Computed values

intermetallic NiAl in Pm-3m, titanium-for-aluminum substitution
functional: RPBE
remark: not checked against measurements
formation energy relative to the most stable Ti site in the extreme Ni-rich limit, where a native defect has zero formation energy: 0.00 eV
formation energy relative to the most stable Ti site in the extreme Al-rich limit, where a native defect has zero formation energy: 0.00 eV
relative formation energy of Ti (most stable site = 0) at chemical potentials midway between the two limits: 0.00 eV

monoclinic HfO2 in P21/c, interstitial Fe, charge 0, spin 1, about C1 symmetry, nucleus: O with 4 Hf at 2.16 to 2.32 Å and 1 Fe at 2.41 Å, 2.41 Å from the atom with the most spin
functional: r2SCAN on HSE06 geometries
remark: in a test radical the isotropic part was over 25% off the all-electron value
¹⁷O isotropic hyperfine coupling constant: -17.8 MHz
¹⁷O dipolar hyperfine coupling T (A∥ = a_iso + 2T): -3.66 MHz

a-Si3N4 slab terminated by NH2 (4.3 nm⁻²) and NH (4.3 nm⁻²), reaction N-H* + Hf(NMe2)4 → N-Hf(NMe2)3* + HNMe2 (Hf(NMe2)4 = tetrakis(dimethylamido)hafnium) at a full inhibitor layer of methanesulfonic acid (bound by MeSO3H + NH2* → CH3SO3* + NH3; 3.4 per nm²), 1.16 nm² cell, gas at 10 Pa
functional: transition-state theory on HSE06-D3(BJ)//r2SCAN+rVV10
remark: not checked against measurements; its edge-sharing tetrahedra may be unusually reactive; one patch of a glass that a learned potential made; the slab has a lower form; with estimated vibrations
log₁₀ of the net reaction rate per surface site (s⁻¹) at 150 °C, side reactions ignored: -25.2
log₁₀ of the net reaction rate per surface site (s⁻¹) at 250 °C, side reactions ignored: -21.6
log₁₀ of the net reaction rate per surface site (s⁻¹) at 350 °C, side reactions ignored: -19.1

amorphous InZnO_x (In/Zn = 2/1), In atom (bonded to 5 O; to 6 O without the defect; 2.25 Å from the defect) at an O vacancy (charge 0; the missing O was bonded to 3 In; nearest metals In at 1.6 Å, In at 2.0 Å, In at 2.3 Å, In at 3.6 Å and In at 3.6 Å)
functional: r²SCAN
remark: not checked against measurements; a learned potential made the glass; it may ionize in a larger cell; with the core hole its sign may differ
initial-state In 1s core-level shift (CLS) from the mean In binding energy in the defect-free film: 0.10 eV
initial-state contribution to the In 1s binding energy shift, referenced to the same atom with no defect present: 0.50 eV

gas-phase ligand exchange between Rh(CH2CHCH2)3 and SiH2Cl2 to form RhH(CH2CHCH2)2 and SiHCl2CH2CHCH2
functional: transition-state theory with Eckart tunneling on ωB97M-V//ωB97X-D3(BJ)
remark: not checked against measurements; part of the path wasn't followed, so the barrier may be higher
log10 of the bimolecular rate constant in cm³/(molecule·s) at 100 °C (high-pressure limit): -26.1
log10 of the bimolecular rate constant in cm³/(molecule·s) at 200 °C (high-pressure limit): -23.9
log10 of the bimolecular rate constant in cm³/(molecule·s) at 300 °C (high-pressure limit): -22.4
log10 of the bimolecular rate constant in cm³/(molecule·s) at 400 °C (high-pressure limit): -21.3

intermediate of the gas-phase oxidative addition Rh(EtCp) + H2 → RhH2(EtCp), triplet, with both the old and the new bonds
functional: ωB97M-V//ωB97X-D3(BJ)
remark: not checked against measurements
H_rel (298 K, separated reactants as zero): -70.2 kJ/mol

gaseous Mn(OAc)2⁺, quintet, cation of: bis(acetato)manganese
functional: ωB97X-D3(BJ)
Mn–O distance (center to ligand): 1.908 angstrom
minimum O-Mn-O angle: 69 deg
maximum O-Mn-O angle: 180 deg

CH2CHCH2O adsorbed on Rh(111) precovered with 5.7 CO per nm², 1.57 nm² cell
functional: rev-vdW-DF2
remark: this method missed its lab check on clean surfaces
ΔE_form with CH4, H2O and H2 gases as the energy reference: 2.39 eV

alpha-Al2O3 in R-3c, C on Al's site next to Hf on Al's site, charge +2, C3 symmetry, local vibrational mode: the highest of 2, 2-fold degenerate
functional: r²SCAN
remark: its lab check passed, but had no case like this
harmonic vibrational frequency shift on substituting ¹³C for the defect's ¹²C: -41.0 1/cm

diamond cubic Si in Fd-3m, complex formed by aluminum on a lattice site and carbon in an interstitial position, charge -1, Cs symmetry, local vibrational mode: the highest of 3
functional: PBEsol at r2SCAN's lattice
ω_harm (64-site cell, 1 k-point): 1076 1/cm

aqueous-phase Si–H scission by OH⁻ in the Si(SiH3)2F-H cluster model of Si, 3 further explicit waters, etchant at 1 mol/L, associative path
functional: LC-ωPBE-D3(BJ)/SMD//B3LYP-D4
remark: this method missed its lab check
ΔG(separated reactants → reactant complex) at 25 °C: 37.5 kJ/mol
Gibbs free energy change for forming the intermediate adduct from the separated reactants at 25 °C: -15.9 kJ/mol
G_rel of TS2 (Si-H scission, 2 H transfers, T = 25 °C, isolated reactants as zero): 35.6 kJ/mol
relative Gibbs energy of the post-reaction complex (25 °C, separated reactants as zero): -85.5 kJ/mol

elementary step Al(N(CH3)2)Cl2* → Cl* + Al(N(CH3)2)Cl* on the Al termination of RuAl(100)
functional: harmonic transition-state theory on RPBE//rev-vdW-DF2
decadic logarithm of the forward rate coefficient in s⁻¹ at 200 °C: 9.0
decadic logarithm of the forward rate coefficient in s⁻¹ at 300 °C: 9.8
decadic logarithm of the forward rate coefficient in s⁻¹ at 400 °C: 10.3
base-10 logarithm of the per-site reverse rate constant in s⁻¹ at 300 °C and unit coverages: 11.3
log10 of the reactive uptake coefficient per gas-surface collision at T = 300 °C: 0.0